r2SCAN+rVV10 run on Ba-substituted Pbca HfO2 (antipolar orthorhombic), Ba/(all cations) = 3.12%, compensating O vacancy site fraction = 1.56%, polar-phase (111) in-plane lattice, ε∥ = +2%, this phase in its lowest-energy epitaxial orientation, single quasirandom Hf31BaO63 supercell finished: average Bader charge of Ba = 1.54 e, average Bader charge of Hf = 2.73 e, average Bader charge of O = -1.37 e